DFT results

Crystal & Space group & Case & Functional & Remark & Result \\
\hline
pristine Rh(111) & - & Se atom (bonded to 3 Rh of the surface) of reacted H2Se (split into Se (on Rh) and 2 × H (on Rh)), coverage 1.01 per nm² & r²SCAN ΔSCF on r²SCAN+rVV10 geometries & not checked against measurements; other products may be lower & Se 3d5/2 BE shift from Se with 2 bonded H neighbors in H$_2$Se vapor (WF of the adsorbate-free surface added) -3.31 eV; initial-state Se 3d5/2 CLS vs Se bonded to 2 H in H$_2$Se(g), after adding Φ of the adsorbate-free surface 1.14 eV; core-hole relaxation component of the selenium 3d5/2 binding energy shift relative to Se bonded to 2 H in an isolated H$_2$Se molecule, vacuum-aligned by adding the work function of the adsorbate-free slab -4.45 eV \\
amorphous phase of In-Ga-Zn-O with 2:1:1 cation stoichiometry & - & O atom (neighbours Ga at 1.97 Å (which has 5 O), Zn at 1.97 Å (4 O), In at 2.07 Å (4 O), In at 2.56 Å (4 O); 2.75 Å from the defect) at an O vacancy (charge +1; the missing O was bonded to 3 In and 1 Zn; nearest metals Zn at 1.9 Å, In at 2.0 Å, In at 2.4 Å, In at 2.7 Å and Zn at 3.5 Å) & LAK on r²SCAN geometries & a learned potential made the glass; this form is never the stable one in HSE06 & s-projected atomic spin population (PAW sphere) 0.005 electrons; atomic p spin population (PAW sphere) 0.070 electrons \\
N_O in a-Ga$_2$O$_3$ & - & at an O site originally bonded to Ga at 1.82 Å, Ga at 1.84 Å, Ga at 1.89 Å & HSE06 & a learned potential made the glass; not checked against measurements, and a related check on crystals missed; a single hole may be bound too weakly; one site in one model & (0/1+) CTL below the CBM 0.96 eV; (1-/0) CTL below the CBM 1.46 eV; (0/1+) CTL above the VBM 2.48 eV; (1-/0) CTL above the VBM 1.98 eV \\
amorphous phase of In-Ga-Zn-O with 1:1:2 cation stoichiometry & - & O atom (bonded to 2 Ga and 1 Zn; 3.12 Å from the defect) at an O vacancy (charge 0; the missing O was bonded to 1 In, 1 Ga and 1 Zn; nearest metals Ga at 1.4 Å, In at 1.8 Å, Zn at 2.4 Å, Zn at 3.2 Å and Zn at 3.3 Å) & r²SCAN & such values missed their lab check; a learned potential made the glass & ¹⁷O quadrupole coupling C_Q (eQV_zz/h) 4.63 MHz; EFG asymmetry parameter η 0.68 \\
gaseous Te(NMe2)(OH)⁻ & - & doublet, anion of: (dimethylamido)(hydroxo)tellurium & ωB97X-D3(BJ) & - & zero-point energy E$_{ZP}$ 2.530 eV \\
reaction AlH(N(CH3)2)2* → AlH(N(CH3)2)* + N(CH3)2* on Al-terminated θ-CuAl2(001) & - & - & rev-vdW-DF2 & this method puts whole depositions too far uphill & reaction energy with each species adsorbed separately 0.26 eV \\
elemental ruthenium & - & substitutional Mo impurity neighboring a monovacancy, in the lowest form on its migration path & RPBE & a rival form or path lies close; the same calculation in PBEsol missed its lab check & relaxation volume -2.3 Å³ \\
F-43m InP host with magnesium incorporated at 3.12% of the indium lattice positions (6.1×10²⁰ cm⁻³) & - & periodic array of neutral dopants, at the undoped r2SCAN+rVV10 lattice, no spin-orbit coupling & r²SCAN & the same calculation in HSE06 missed its lab check & calculated carrier-induced bandgap shift at matched hole density (undoped host, uniform neutralising background) 0.012 eV; optical gap widening in a charged cell of the undoped host with as many holes and a uniform negative background 0.336 eV; optical effective mass m*$_{opt}$ of the dopant-free host with as many holes and a uniform neutralizing background 0.515 m_0; ħω_p (unscreened, undoped host with jellium background, equal hole density) 1.28 eV \\
Si DB backed by three O atoms near the Si$_{0.75}$Ge$_{0.25}$(001)/SiO$_2$ interface, Si$_{0.75}$Ge$_{0.25}$ strained to Si & - & 3.6 Å into the amorphous SiO2 from interface 2, total charge 0, reaction: Si• + HCl → Si-Cl + H & r²SCAN + harmonic transition-state theory & one path at one site in one model; the released atom ends up bonded, not free; an end point may not be fully relaxed; more than one step, with one saddle converged; the path dips below its start; only H's modes are counted, with one too many at the saddle; no tunnelling; not checked against measurements & forward kinetic isotope effect, k$_H$/k$_D$, at 125 °C 0.7; forward kinetic isotope effect, k$_H$/k$_D$, at 400 °C 0.8 \\
gas-phase dissociative electron attachment e⁻ + BH2(SMe) → BH2⁻ + SMe & - & - & PBE0-D3(BJ)//ωB97X-D3(BJ) & not checked against measurements; a ground state's spin is unsure & thermodynamic threshold energy at 0 K 4.32 eV \\
diamond-cubic Ge & Fd-3m & N on Ge's site next to a vacancy of Ge, net spin 1 μB at charge -2 and 0 μB at charge -3 & HSE06 & depends on the cell's size; such barriers missed their lab check, and real ones can be far lower & classical electron capture barrier at charge -2 from the configuration coordinate diagram 0.00 eV; Marcus electron-capture barrier, q = -2 0.01 eV \\
hydroxylated monoclinic HfO$_2$(001), with 7.6 bridging OH per nm² & - & etch step *Hf + *OH + HF(g) → *Hf-F + H2O(g) (HF turning OH into H2O), 1.06 nm² cell & r²SCAN+rVV10 & not checked against measurements & ΔE$_{ads}$ before reaction (negative if bound) -0.79 eV; overall reaction energy, separated reactants to separated products -0.24 eV; energy of reaction at the most favorable site found, from isolated reactants to desorbed products -0.46 eV; final-state energy before desorption, relative to the separated reactants -0.91 eV \\
AlN(10$\bar{1}$0) fully covered with Al-OH and N-H groups (one OH per top Al, one H per top N) & - & surface Al atom (bonded to O and 3 N; 1.6 Å below the surface's top heavy atom; one of 6 alike) & HSE06 ΔSCF on r²SCAN+rVV10 geometries & its lab check passed, but had no case like this; the surface is metastable, as it has a lower form & Al 2p3/2 relative binding energy (substrate line set to zero) 0.16 eV \\
titanium disilicide & Fddd & isolated 1.07 nm thick (001) slab, with a the shortest axis and c the longest, 5 atomic layers, 300 K, current along [1-10] & PBEsol on rescaled r²SCAN geometries & not checked against measurements; functionals differ widely on its moments & ballistic conductance per unit width G/W 4.84 G₀/nm; conductance per unit cross-section in the ballistic limit 0.353 ×10¹⁵ S/m²; bulk-normalized ballistic conductance per area 0.566; relative conductivity σ/σ$_{bulk}$ (constant-τ approximation, same τ for both) 0.311 \\
[Hf(H$_3$SiO$_4$)(OH)$_5$]²⁻ dissolved in water & - & octahedral, singlet, ligand bound by 1 O, protonated at O ×3; ligand, in any protonation state: silicate & B3LYP-D4/C-PCM with no outer waters & - & r(O–H) for the most positive H 0.968 Å; zero-point energy correction 283.3 kJ mol⁻¹; hafnium coordination number (CN) 6 \\
SiHCl$_2$ on CsCl-type RuSi(110) terminated by both Ru and Si & - & - & optB88-vdW//rev-vdW-DF2 & the same calculation in rev-vdW-DF2 missed its lab check & formation energy relative to HCl(g), SiH$_4$(g) and H$_2$(g) -3.05 eV \\
moly disilicide & I4/mmm & vacancies created by randomly removing Si atoms, 3.2 per 100 lattice sites, or 5% of the Si sites & PBEsol & - & shortest Mo–Mo distance 3.10 Å; d$_{min}$(Mo–Si) 2.51 Å; shortest Si–Si distance 2.51 Å \\
amorphous indium zinc oxide with an atomic In:Zn ratio of 1:1 & - & In atom (bonded to 6 O; 3.36 Å from the defect) at an O vacancy holding two H (charge +2; as one H on metal and a hydroxyl; the missing O was bonded to 2 In and 1 Zn; nearest metals Zn at 1.9 Å, In at 2.0 Å, In at 2.3 Å, In at 3.2 Å and In at 3.4 Å) & LAK on r²SCAN geometries & such values missed their lab check, which had only other elements; a learned potential made the glass & C_Q(¹¹⁵In) -136 MHz \\
gas-phase dissociation IrCp(CO)(PH3)⁻ → IrCp(PH3)⁻ + CO & - & - & ωB97M-V//ωB97X-D3(BJ) & not checked against measurements; the ion is at best metastable; a dipole-bound anion wouldn't show in this basis & energy of dissociation at 0 K 1.82 eV \\
0.25 ML O(fcc)/Ir(111)-(2×2) & - & Cl atom (in AlCl2; bonded to Al) of reacted AlMeCl2 (split into AlCl2 (on Ir and O) and CH3 (on O)), coverage 0.98 per nm² & RPBE ΔSCF on r²SCAN+rVV10 geometries & not checked against measurements; other products may be lower & core-level Cl 2p3/2 binding-energy shift (relative to Cl bonded to Al in gaseous AlMeCl2, after adding the adsorbate-free surface's work function) -2.00 eV \\
(101) face of alpha-cristobalite SiO$_2$ carrying 4.9 hydroxyls per square nanometre as single silanols & - & O atom (in Cl3H2HfO3Sn; bonded to H, Sn and Hf) of the adsorbed product of the step Sn-O-H* + HfCl4 → Sn-O-HfCl3* + HCl (earlier: SnCl4 binds at O-H and loses Cl as HCl, then H2O replaces the grafted group's Cl with OH, releasing HCl (three times)), coverage 0.61 per nm² & HSE06 ΔSCF on r²SCAN+rVV10 geometries & its lab check passed, but had no case like this; the product may have lower forms & BE(O 1s) relative to E$_{vac}$ of the surface prior to adsorption (single-line experimental calibration) 538.54 eV; O 1s relative binding energy (substrate line set to zero) 0.59 eV \\
CaPdIn4 & Cmcm & r2SCAN structure, axes a < c < b & r²SCAN & - & G/A (ballistic) across (001) 0.443 ×10¹⁵ S/m²; G/A (ballistic) across (100) 0.521 ×10¹⁵ S/m²; G/A (ballistic) across (010) 0.389 ×10¹⁵ S/m²; G/A (ballistic) across (110) 0.518 ×10¹⁵ S/m²; G/A (ballistic) across (101) 0.500 ×10¹⁵ S/m²; G/A (ballistic) across (011) 0.449 ×10¹⁵ S/m² \\
anatase TiO$_2$:Sc (2 Sc replacing Ti, 1 O vacancy, 12-formula-unit cell) & - & lowest arrangement found, stress-free, space group P1 & r²SCAN+rVV10 & not checked against measurements & normalized projection of the VBM onto O atoms 0.96; Ti-projected weight of the conduction band edge 0.91; O-projected weight of the conduction band edge 0.07 \\
(2×1)-reconstructed Si$_{0.5}$Ge$_{0.5}$(100) surface with each dimer atom capped by a single H & - & band of the symmetric Si-C stretch of CH3 bonded to Si (one mode per cell) at the reacting site after the step Si-H* + SiMe3(NMe2) → Si-SiMe3* + HNMe2, 1.2 nm² cell & PBEsol & not checked against measurements; one random arrangement of the alloy; the product may have lower forms & infrared intensity I$_⊥$ (per cell, field perpendicular to the surface plane) 4.7 km/mol \\
aluminium antimonide & - & Si at the Sb position, charge -1, no free-carrier scattering & HSE06 (partly with r²SCAN force constants) + T-matrix and Boltzmann transport & the same calculation in r2SCAN missed its lab check on dopants that give free carriers; the defect's scattering is probably a little low & critical defect density n$_c$ for a 10% loss of lattice thermal conductivity (LTC) at room temperature 4.7e+18 cm⁻³; critical defect density n$_c$ for a 50% loss of lattice thermal conductivity (LTC) at room temperature 1e+20 cm⁻³ \\
amorphous In-Ga-Zn oxide (In:Ga:Zn = 1:3:2) & - & O atom (bonded to 2 Ga and 1 Zn at 1.79 to 2.08 Å), defect-free, quenched sample 1 & LAK on r²SCAN geometries & such values missed their lab check; a learned potential made the glass & ¹⁷O quadrupole coupling C_Q (eQV_zz/h) 4.41 MHz \\
underdense amorphous InGaZnO$_4$ of density 5.24 g/cm³ & - & Ga atom (bonded to 4 O at 1.81 to 1.87 Å) (the lower in coupling of 2 such), defect-free, quenched sample 5 & r²SCAN with semicore states & such values missed their lab check; a learned potential made the glass & C_Q(⁷¹Ga) -6.1 MHz \\
Heusler Ni$_2$TiGa & Fm$\bar{3}$m & r2SCAN structure & HSE06 & the lattice has imaginary phonons at 295 K in one or more functionals & mean Fermi velocity v$_F$ 4.25 ×10⁵ m/s \\
gas-phase dissociative ionization e⁻ + Mo(OMe)3 → Mo(OMe)2 + OCH3⁺ (rearranged) + 2 e⁻ & - & - & B2GP-PLYP-D3(BJ)//ωB97X-D3(BJ) & not checked against measurements; a ground state's spin is unsure & thermodynamic threshold energy at 0 K 11.13 eV \\
bixbyite diindium trioxide & - & interstitial Cl atom, in the lowest form on its migration path & PBEsol & not checked against measurements & Ω$_{rel}$ for q = -1 with E$_F$ at the valence-band maximum 21.8 Å³; relaxation volume in charge state -1 with the Fermi level at the conduction band minimum 16.5 Å³ \\
pristine W(110) & - & ordered monolayer of the thiol C11H24OS (R-SH → RS* + ½ H2, R = 11-hydroxyundecyl), 3.54 molecules per nm², 1 per cell & rev-vdW-DF2 & this kind of calculation missed its lab check; such changes were mostly too negative & work function change upon coating -2.62 eV \\
formation of BH$_2$(NH$_2$) and SiF(NH$_2$)$_3$ from Si(NH$_2$)$_3$(NHBH$_2$) and HF in aqueous solution & - & undissociated molecules at 1 mol/L in pure water, no explicit solvent & LC-ωPBE-D3(BJ)/SMD//B3LYP-D4 & ωB97M-V favors borates' fluorination far too much, to judge by measurements; the continuum hydrates HF too weakly & G(products) − G(reactants) at 25 °C -101.6 kJ mol⁻¹ \\